Computed values

Formula; Space group; Case; Theory; Remark; Result; measured
GaNaCl4; P212121, orthorhombic; K_Na defect, 1 in 4; PBEsol; -; "a-axis length 6.199 Å; cell length b 10.02 Å; c-axis length 10.54 Å; average distance from the dopant site to its 6 nearest neighbors 3.183 Å; relative change in volume per atom 4.191 %"; -
AlAg2; P2/m, monoclinic; -; PBEsol; doubtful: the k-mesh, or the interpolation on it, may be too coarse; "a-axis length 4.173 Å; cell length b 3.714 Å; c-axis length 6.566 Å"; -
Sc5As4Se; I4/m, tetragonal; -; r2SCAN; -; "a-axis length 8.652 Å; c-axis length 5.469 Å; volumetric mass density 4.896 g cm⁻³; average nearest-neighbour interatomic distance 2.701 Å; minimum interatomic distance 2.694 Å"; -
Ag3HfS4; P-43m, cubic; -; r2SCAN; -; a-axis length 6.108 Å; -
SnCaO3; R-3, rhombohedral; Ru_Sn defect, 1 in 8; r2SCAN; -; "a-axis length 5.492 Å; c-axis length 15.24 Å; average distance from the dopant site to its 6 nearest neighbors 2.025 Å; relative change in volume per atom -0.754 %"; -
PdYMg2; Cmcm, orthorhombic; Cu_Pd defect, 1 in 6; r2SCAN; -; "a-axis length 4.198 Å; cell length b 10.15 Å; c-axis length 8.228 Å; average distance from the dopant site to its 9 nearest neighbors 2.838 Å; relative change in volume per atom -0.278 %"; -
BiB2O4F; P32; Zn substituting for B (next to 1 F and 3 O), 1 in 6; HSE06; -; "a-axis length 6.840 Å; c-axis length 6.734 Å; average distance from the dopant site to its 4 nearest neighbors 1.929 Å; relative change in volume per atom 6.635 %"; -
YBaF5; P4/mmm, tetragonal; Gd_Y defect, 1 in 4; PBEsol; -; "a-axis length 3.846 Å; c-axis length 6.574 Å; average distance from the dopant site to its 8 nearest neighbors 2.312 Å; relative change in volume per atom 0.689 %"; -
FeB; Cmcm, orthorhombic; Sc_Fe defect, 1 in 12; r2SCAN; -; "a-axis length 2.959 Å; cell length b 7.759 Å; c-axis length 2.941 Å; average distance from the dopant site to its 7 nearest neighbors 2.294 Å; relative change in volume per atom 4.794 %"; -
MnB4; Pnnm, orthorhombic; -; r2SCAN; -; "a-axis length 4.595 Å; cell length b 5.333 Å; c-axis length 2.937 Å; volumetric mass density 4.531 g cm⁻³; average nearest-neighbour interatomic distance 1.768 Å; mean Mn–neighbor distance (12 nearest neighbors) 2.146 Å"; MnB4 (C2/m): density 4.45 g/cm³ (X-ray density)
PdPtTi2; Cmmm, orthorhombic; -; r2SCAN; -; "a-axis length 5.639 Å; cell length b 7.690 Å; c-axis length 2.819 Å"; -
Pd2ZrLaSb2; P-3m1, trigonal; -; r2SCAN; -; "a-axis length 4.586 Å; c-axis length 7.468 Å; volumetric mass density 8.382 g cm⁻³; average nearest-neighbour interatomic distance 2.840 Å; minimum interatomic distance 2.712 Å"; -
Nb2O5; C2/m, monoclinic; Co_Nb defect, 12.5% Co; PBEsol; -; "a-axis length 8.649 Å; cell length b 6.547 Å; c-axis length 5.998 Å; average distance from the dopant site to its 5 nearest neighbors 1.803 Å; relative change in volume per atom 0.653 %"; -
Mg3Ag4Al; I4/mmm; -; r2SCAN; -; "a-axis length 4.621 Å; c-axis length 13.05 Å"; -
Ti2Ge; P4/nmm, tetragonal; Mn_Ti defect (5-fold site), 1 in 16; PBEsol; -; "a-axis length 3.643 Å; c-axis length 7.095 Å; average distance from the dopant site to its 5 nearest neighbors 2.606 Å; relative change in volume per atom -0.756 %"; -
Nb2Ti3C5; R-3m; -; r2SCAN; -; "a-axis length 3.110 Å; c-axis length 37.97 Å"; -
Ga2In2PAs3; P1, triclinic; -; r2SCAN; -; "a-axis length 4.123 Å; cell length b 7.168 Å; c-axis length 13.65 Å"; -
AlCoGe; P4/nmm, tetragonal; -; r2SCAN; -; "a-axis length 3.924 Å; c-axis length 5.481 Å"; -
keithconnite (Pd20Te7); -; Cu_Pd defect (site 3 of 4), 1 in 20; r2SCAN; -; "a-axis length 11.96 Å; c-axis length 11.24 Å; average distance from the dopant site to its 10 nearest neighbors 2.837 Å; relative change in volume per atom -0.324 %"; -
FeTi2; I4/mmm, tetragonal; -; r2SCAN; -; "a-axis length 2.974 Å; c-axis length 9.532 Å; volumetric mass density 5.972 g cm⁻³; average nearest-neighbour interatomic distance 2.554 Å; minimum interatomic distance 2.554 Å"; -
Pd3U3Sb4; I-43d, cubic; Si_Sb defect, 12.5% Si; PBEsol; -; "a-axis length 9.520 Å; average distance from the dopant site to its 3 nearest neighbors 2.529 Å; relative change in volume per atom -2.058 %"; -
NaInSb; P1; As substituting for Sb (8-fold site), 1 in 12; r2SCAN; -; "a-axis length 4.463 Å; cell length b 5.891 Å; c-axis length 7.723 Å; average distance from the dopant site to its 8 nearest neighbors 3.034 Å; relative change in volume per atom -1.400 %"; -
ZnCu4Ni4; I4/mmm, tetragonal; -; r2SCAN; -; "a-axis length 7.469 Å; c-axis length 3.575 Å"; -
A15 RhCr3; -; Fe_Rh defect, 1 in 8; r2SCAN; doubtful; "a-axis length 4.782 Å; average distance from the dopant site to its 12 nearest neighbors 2.749 Å; relative change in volume per atom 12.84 %"; -